- tetragonal Nb2Ta5Ti (I4/mmm): vdW-DF2 density of states within about 0.4 eV of the Fermi level 1.449 states/eV per atom
- trigonal Cu2Pt7 (P-31m), Au atom occupying a Cu lattice site, 1 in 6: TM density of states within about 0.4 eV of the Fermi level 1.105 states/eV per atom
- CaAu4Al8Si (P4mm), neutral Au vacancy (site 1 of 4), 28-atom cell: HSE06 density of states within about 0.4 eV of the Fermi level 0.257 states/eV per atom
- tetragonal GaZn2Sc (P4/mmm), Ge atom occupying a Ga lattice site, 25% Ge: HSE06 density of states within about 0.4 eV of the Fermi level 0.368 states/eV per atom
- TiPt2Se3Te3 (P3m1): r2SCAN+D3(BJ)-ATM density of states within about 0.4 eV of the Fermi level 0.391 states/eV per atom, spin polarisation near the Fermi level 36.31 %, largest spin moment on one atom 0.345 μB
- tetragonal PdRhLaSbAs (P4/nmm), neutral Rh vacancy, 30-atom cell: PBEsol density of states within about 0.4 eV of the Fermi level 0.443 states/eV per atom
- SnAsTe3 (P-1), Bi substituting for Te (4-fold site), 1 in 18: HSE06 (remark: doubtful: the cells may differ in a second way, such as a distortion that only some of them made, so their differences needn't come from the stated change) density of states within about 0.4 eV of the Fermi level 0.183 states/eV per atom
- Sc2Mn3Fe (P63/mmc), neutral Mn-on-Fe antisite, 36-atom cell: r2SCAN (remark: doubtful) density of states within about 0.4 eV of the Fermi level 0.976 states/eV per atom, spin polarisation near the Fermi level -15.45 %, net spin moment of the cell 15.72 μB, largest spin moment on one atom 3.153 μB